Calculated properties

Task: estimate the HSE result for Pt substituting for Au (site 1 of 3) in Au4Ba3 (space group R-3, rhombohedral) (1/16 substitution).
Answer: energy of substitution -0.44 eV

Task: estimate the GGA-PBEsol result for Sn substituting for In in InNb2C MAX phase (1/8 substitution).
Answer: energy of substitution -0.08 eV